{"compound": "NiAs-type NbS", "space_group": "P63/mmc", "system": "-0.75% uniaxial strain along [11-20]", "method": "LDA", "average DOS within approximately ±0.2 eV of the Fermi level [states/eV per atom]": 0.687, "average v_F [10⁵ m/s]": 5.058}